bare Ru(10-10), MoCl5 adsorbed on a full inhibitor layer of aniline (bound by aniline → C6H6N* + ½ H2; 3.3 per nm²), less one molecule per cell,, 0.92 nm² cell, gas at 10 Pa
functional: transition-state theory on r²SCAN+rVV10
remark: not checked against measurements; r2SCAN+rVV10's magnetism here may be an artefact; with estimated vibrations
log10 of the equilibrium fractional coverage by the intact molecule at 400 °C, ignoring reactions: 0.0

clean Cu(111), HfCl4 adsorbed on a full inhibitor layer of 1,2-ethanedithiol (bound by ethanedithiol → C2H5S2* + ½ H2; 6.1 per nm²), less one molecule per cell,, 1.48 nm² cell, gas at 10 Pa
functional: transition-state theory on r²SCAN+rVV10
remark: not checked against measurements; the reference layer relaxed to a lower form; with estimated vibrations
log10 of the equilibrium fractional coverage by the intact molecule at 250 °C, ignoring reactions: -1.3